r2SCAN meta-GGA run on Zn/Nb co-substituted wurtzite GaN with cation-site fractions of 4.17% Zn and 2.08% Nb, stress-free, one quasi-random Ga45Zn2NbN48 cell, uniform polarization reversal through the layered hexagonal structure (remark: the same calculation in r2SCAN+rVV10 missed its lab check; real films switch at far lower fields) finished: intrinsic coercive field from the path's steepest slope (forward) = 35.2 MV/cm, intrinsic coercive field from the path's steepest slope (backward) = 35.2 MV/cm